When trigonal Ga4Ge2As4H5BrCl4 (P3m1) (gap: HSE06, wavelength: 589, thickness: 500) is calculated with r2SCAN with spin-orbit coupling, by independent particles and with the shift to HSE06's gap, the spread of the absorption onset energy E_onset between polarisations (with SOC) is 2.81 eV, the upper limit of solar power conversion efficiency (PCE) for a 500 nm film with SOC included is 25.2 % and the ion-clamped dielectric constant (independent-particle approximation, SOC included) is 5.66. We ran r2SCAN meta-GGA on orthorhombic Cu3TaSe2S2 (Cmm2) and found that its shear modulus is 26 GPa and its Young modulus is 64 GPa. We ran r2SCAN+rVV10 on orthorhombic LiInSb2 (Pca2_1) and found that its heat of formation is -0.30 eV atom⁻¹. When orthorhombic HfCuSi (Pnma) is calculated with r2SCAN meta-GGA, the incompressibility is 165 GPa. When cubic K8Bi3Ta5O24 (Pm-3m) (start: r²SCAN, carriers: electrons) is calculated with G₀W₀@r2SCAN, with spin-orbit coupling where it matters, averaged at 300 K, over all directions, the ⟨m_e*⟩ (G₀W₀) is 0.28 m₀. We ran G0W0 with spin-orbit coupling on rhombohedral Zn2P2Se6 (R-3) and found that its theoretical band gap is 2.45 eV. When cubic Ca2RuPdH6 (Fm-3m) is calculated with HSE06 hybrid DFT, the theoretical band gap is 0.59 eV. We ran MPB, on r2SCAN with the gap of HSE06 on MgZnAl2Sb2Te2 (P21) and found that its minimum center-to-center spacing of two waveguides at a wavelength of 633 nm is 516 nm.